Calculated properties

CaRhInSn (Cmc2$_{1}$, No. 36) (at p = 2 GPa) was studied in DFT-PBEsol, where its electronic density of states near the Fermi level (within about 0.2 eV) equals 0.456 states/eV per atom, its Hill shear modulus equals 38.25 GPa, its Young's modulus (Voigt–Reuss–Hill average) equals 100.2 GPa, its polycrystalline Poisson's ratio ν (Hill average) equals 0.310, its polycrystalline longitudinal sound velocity equals 4.331 km/s and its polycrystalline transverse sound velocity equals 2.274 km/s.
BeCaO$_{2}$ (I-42d, No. 122) (biaxially strained by +1.5% in the (001) plane) was studied in revTPSS, where its calculated band gap E$_{g}$ equals 4.7 eV.
Mg$_{4}$Be$_{3}$S$_{6}$Se (R3m, No. 160) was studied in DFT-PBEsol, where its V/N equals 19 Å³ per atom.
EuCd$_{2}$P$_{2}$ (P-3m1, No. 164) was studied in DFT-PBEsol, where its electronic density of states near the Fermi level (within about 0.2 eV) equals 0.436 states/eV per atom, its spin polarisation in the vicinity of the Fermi level equals 96.01 % and its largest local spin magnetic moment μ$_{spin}$ equals 6.570 μB.
Ti$_{2}$Pt$_{3}$ (Cmcm, No. 63) was studied in DFT-r2SCAN, where its crystallographic density D$_{x}$ equals 14.51 g/cc, its mean nearest-neighbour (NN) spacing equals 2.638 Å, its unit-cell edge length a equals 14.18 Å, its lattice parameter b equals 4.751 Å, its cell parameter along the c axis equals 4.628 Å and its average distance from the Pt site to its 12 nearest neighbors equals 2.815 Å.
Within SevenNet-0 (machine-learned potential), K$_{2}$PbTa$_{2}$O$_{7}$ (I4/mmm, No. 139) is found to have a second-order elastic constant C$_{44}$ of 30.63 GPa, a polycrystalline Poisson's ratio ν (Hill average) of 0.278, a polycrystalline longitudinal sound velocity of 4.863 km/s, a polycrystalline transverse sound velocity of 2.698 km/s and a Debye temperature Θ$_{D}$ from the average sound velocity of 363.3 K.
C$_{4}$H$_{4}$GaI$_{3}$N$_{2}$ (P-1, No. 2) was studied in r2SCAN+D3(BJ), where its longest N bond length in the first coordination shell equals 1.338 Å.
Within rSCAN, Pd$_{3}$Te$_{2}$ (Cmcm, No. 63) is found to have an electronic density of states near the Fermi level (within about 0.2 eV) of 0.559 states/eV per atom.
TiFeCoAl (F-43m, No. 216) was studied in DFT-PBEsol, where its Hill shear modulus equals 133.6 GPa, its Young's modulus (Voigt–Reuss–Hill average) equals 329.7 GPa, its second-order elastic constant C$_{11}$ equals 388.5 GPa, its second-order elastic constant C$_{12}$ equals 115.8 GPa, its second-order elastic constant C$_{44}$ equals 131.8 GPa and its polycrystalline Poisson's ratio ν (Hill average) equals 0.234.
Within DFT (LDA), Ag$_{6}$Pd$_{2}$Sn$_{3}$Sb (Pmm2, No. 25) is found to have an electronic density of states near the Fermi level (within about 0.4 eV) of 0.440 states/eV per atom.
Within DFT-PBEsol, CuAgSn6 (R-3) (remark: without LO-TO splitting) is found to have a highest optical phonon frequency at Γ of 195 1/cm.
Within DFT-PBEsol, Zr2CoNi3Ge3 (Amm2) is found to have a V/N of 14 Å³ per atom.
Within DFT-r2SCAN, Pt$_{5}$GaAs (P4/mmm, No. 123) is found to have a V/N of 16 Å³ per atom.
Within r2SCAN-L, FePt$_{2}$Ni (P4/mmm, No. 123) ([110]–[001] shear strain: +6.75%) is found to have an electronic density of states near the Fermi level (within about 0.2 eV) of 0.761 states/eV per atom, an average electron speed at the Fermi level of 3.611 10⁵ m/s, a spin polarisation in the vicinity of the Fermi level of -53.81 %, a largest local spin magnetic moment μ$_{spin}$ of 3.223 μB, a strain energy of 20.70 meV/atom and a τ of 7.394 GPa.
Within r2SCAN+D3(BJ), PbS (Pm-3m, No. 221) (at p = 1.5 GPa) (remark: doubtful) is found to have an electronic density of states near the Fermi level (within about 0.2 eV) of 0.265 states/eV per atom.
ordered Ba$_{2}$AlGeAs$_{0.5}$P$_{0.5}$ (Pm, No. 6) was studied in mTASK, where its harmonic mean of the directional hole effective masses equals 0.311 m0.
Within PET-OMat-S (machine-learned potential), FePd$_{4}$Ni$_{4}$ (I4/mmm, No. 139) (biaxially strained by +1.5% in the (110) plane) is found to have a strain energy of 3.111 meV/atom and a mean in-plane stress σ$_{∥}$ (positive = tensile) of 2.475 GPa.
Within WC, PtGe (P63/mmc) (on the lattice of ZrGe) is found to have an electronic density of states near the Fermi level (within about 0.2 eV) of 0.538 states/eV per atom.
AlB2-type TaB$_{2}$ (biaxially strained by +3% in the (10-10) plane) was studied in PBEsol+SOC, where its electronic density of states near the Fermi level (within about 0.2 eV) equals 0.361 states/eV per atom and its average electron speed at the Fermi level equals 8.012 10⁵ m/s.
Within DFT-HSE06, Fe$_{2}$Co$_{3}$Mn$_{4}$ (C2/m, No. 12) is found to have an electronic density of states near the Fermi level (within about 0.2 eV) of 0.331 states/eV per atom, a spin polarisation in the vicinity of the Fermi level of -45.80 % and a largest local spin magnetic moment μ$_{spin}$ of 3.612 μB.
Ni$_{3}$P (I-4, No. 82) (-2.4% [001] uniaxial strain) was studied in DFT-r2SCAN, where its unit-cell edge length a equals 8.954 Å, its cell parameter along the c axis equals 4.221 Å, its crystallographic density D$_{x}$ equals 8.128 g/cc, its mean nearest-neighbour (NN) spacing equals 2.205 Å, its shortest Ni–neighbor distance in the first coordination shell equals 2.192 Å and its longest Ni bond length in the first coordination shell equals 2.932 Å. In experiments on unstrained Ni3P (Fe3P type, I-4), the density is 7.7 g/cm³ (298 K). In experiments on unstrained Ni3P (Ni3P type, I-4), a = 8.953 Å (XRD).
GdRhGa (Cmcm, No. 63) was studied in PET-OMat-S (machine-learned potential), where its E$_{f}$ equals -0.8 eV atom⁻¹.
WRu$_{4}$NiAl$_{2}$ (R-3m, No. 166) (biaxially strained by +2.4% in the (10-10) plane) was studied in HSEsol, where its calculated band gap E$_{g}$ equals 0.0 eV.
Fe$_{4}$C$_{3}$O (R-3m, No. 166) was studied in MACE-MPA-0 (machine-learned potential) (remark: without LO-TO splitting), where its highest optical phonon frequency at Γ equals 354 1/cm.